DFT results

Crystal, Symmetry, Theory, Remark, Result
Sc2BrCl5, "P1, #1", r2SCAN+D3(BJ), -, avg. distance from Cl to its 2 NNs 2.490 Å
CdRbSbBr2Cl4, "C2, #5", r²SCAN, -, avg. distance from Cl to its 2 NNs 2.654 Å; avg. distance from Br to its 2 NNs 2.815 Å
CuSrLiCl3F3, "P1, #1", r²SCAN, not the ground state, avg. distance from Cl to its 2 NNs 2.387 Å
GaRbGeBr5Cl, "P1, #1", PBEsol, -, avg. distance from Cl to its 2 NNs 2.534 Å